Computed values

## amorphous InGaZnO₄ surface with 6.9 OH groups per nm², band of the bend of OH bonded to Ga and Mo (mixed with the Mo-Cl stretch of Cl bonded to Mo; the lower in wavenumber of 2 such; one mode per cell) at the reacting site after the step O-H* + MoO2Cl2 → O-MoO2Cl* + HCl, 1.2 nm² cell
r2SCAN+rVV10 results
remark: not checked against measurements; one small patch, and a learned potential made the glass; the product may have lower forms; less sure, as it couples to atoms that were held
infrared intensity (per cell, field normal to the surface): 0.7 km/mol

## clean (101)-oriented anatase-type TiO₂ surface, surface Ti atom (bonded to 5 O, and to O of the adsorbate; 0.7 Å below the adsorbate-free surface's top heavy atom; one of 3 alike) beside the adsorbed product of the step Ti(OiPr)4 → Ti(OiPr)3* + OiPr*, coverage 0.86 per nm²
r2SCAN ΔSCF on r2SCAN+rVV10 geometries results
remark: its lab check passed, but had no case like this; its calibration, in a metal, may not carry over; the product may have lower forms; less sure for a transition metal in a compound
core-level Ti 2p3/2 binding energy (from the vacuum level of the adsorbate-free surface, calibrated to one measured line): 463.33 eV

## non-crystalline In–Ga–Zn oxide with [In]:[Ga]:[Zn] = 2:1:2, In atom (bonded to 6 O; 2.57 Å from the defect) at interstitial H (charge -1; as a hydroxyl; nearest metals In at 2.6 Å, In at 2.6 Å, Zn at 2.8 Å, In at 2.9 Å and Zn at 3.1 Å)
DFT-r2SCAN results
remark: such values missed their lab check, which had only other elements; a learned potential made the glass; it may ionize in a larger cell; metals trap two of the electrons, and in HSE06 such forms are almost never as stable as charge +1
quadrupole coupling C_Q of ¹¹⁵In: -194 MHz
field-gradient asymmetry η: 0.66

## monoclinic hafnium oxide, Si-on-Hf substitution neighboring an interstitial Cu atom, charge +2, C1 symmetry, atom: the defect's Si, with 5 O and 1 Cu as neighbours
DFT-r2SCAN results
on-site force constant (stiffest axis, with all other atoms held): 35.7 eV/Å²
on-site force constant (middle axis, with all other atoms held): 29.5 eV/Å²
on-site force constant (softest axis, with all other atoms held): 19.3 eV/Å²